DFT results

When Sc2TiIr5B2 in P4/mbm is calculated with DFT-PBEsol, the energy of formation is -0.9 eV per atom.
We ran r2SCAN+rVV10 on Tl2CdSnTe4 in I-42m and found that its energy of formation is -0.4 eV per atom.
When LaNiO3 in R-3c is calculated with DFT-PBE, the energy of formation is -2.1 eV per atom.
When Li2ZrTeO6 in R3 is calculated with DFT-PBE, the energy of formation is -2.1 eV per atom.